BaAl₄ (I4/mmm, No. 139) by r2SCAN => energy of formation -0.3 eV/atom; vs experiment: formation enthalpy = -28 kcal/mol (298 K)
HfTi3O8 (P2/c) by r2SCAN+U => net moment 0.0 μB/atom
SrBi₂O₆(101̄2) (P3̄1m, No. 162) by r2SCAN+rVV10 => surface energy 1.2 J/m2
SmPt₂Si₂(201) (P4/nmm, No. 129) by r2SCAN => work function 3.7 eV
Nb₄AlC₂ (Cmcm, No. 63) by r2SCAN => net moment 0.0 μB/atom
AgCu2PSe4 (I-42m) by r2SCAN => bulk modulus 64 GPa
TeF4 (P212121) by diffusion Monte Carlo on cohesion (with LDA's fixed nodes, against r2SCAN+rVV10) => correction by diffusion Monte Carlo to the cohesive energy -0.25 eV per atom
Cu2Te (Fm-3m) by r2SCAN => density 7.39 g/cm³, energy above competing phases 166 meV/atom, cohesive energy 3.26 eV/atom; vs experiment: Cu2Te (hexagonal, P6/mmm): density = 7.27 g/cm³; Cu2Te (phase not stated): cohesive energy = 3.18 eV per atom (heats of formation)